Computed values

DFT-LDA gives the (101) BeAg2I4 surface (I-42m) (11.2 Å thick layer) an electron affinity of 3.6 eV.
BLYP gives Bi substituting for Sr in BaSr2AlO4F (I4/mcm) (1 in 8) (remark: doubtful: it includes the strain energy of another functional's geometry) a substitution energy of 6.6 eV.